1. rhombohedral bismuth selenide, freestanding sheet, 1-layer slab: r²SCAN+D3(BJ) E_vac − E_VBM 6.19 eV
2. trigonal Ga3PAsSb (P3m1): hybrid DFT (HSE06) calculated HOMO-LUMO gap 0.174 eV
3. willemite-II silicon nitride: DFT (PBEsol) cell parameter a 6.457 angstrom
4. orthorhombic Li2GeO3 (lithium metagermanate) (Cmc2_1), (100) surface plane, film thickness 14.4 Å: DFT (PBE) (remark: doubtful: it includes the strain energy of another functional's geometry) specific surface energy 0.53 J/m^2
5. orthorhombic Cr2SbBr2I (Pmm2): DFT-LDA spin polarisation in the vicinity of the Fermi level 84.45 %, maximum atom-resolved spin moment 3.719 μB
6. rhombohedral ordered PdSe1.75S0.25 (R3): DFT (PBE) E_form -0.24 eV/atom
7. monoclinic AlSe (aluminum monoselenide) (C2/m), freestanding sheet, 4L: PBEsol+D3(BJ) mh* (harmonic average over directions) 0.868 mₑ
8. ThCr2Si2-type Pd2LaAs2(100) surface, film thickness 8.7 Å: DFT (PBE) specific surface energy 0.99 J/m^2